{"formula": "Li6Be3SiGe2", "sg": "Imm2", "xc": "hybrid DFT (HSE06)", "formation enthalpy [eV atom⁻¹]": -0.23}
{"formula": "Mg3Cd3S4Te2", "sg": "Pm", "case": "neutral Te vacancy (site 1 of 2), 48-atom cell, from the pure elements", "xc": "DFT (LDA)", "energy of formation [eV]": 2.06}
{"formula": "Hf6Zr2N", "sg": "Fm-3m", "case": "W substituting for Hf, 1 in 24", "xc": "vdW-DF3-opt1", "electronic density of states near the Fermi level (within about 0.4 eV) [states/eV per atom]": 1.095}
{"formula": "Ca2RhIr3Sn4", "sg": "C222", "case": "As substituting for Sn (site 2 of 3), 1 in 12", "xc": "DFT (LDA)", "remark": "doubtful: it includes the strain energy of another functional's geometry", "substitution energy [eV]": -0.06}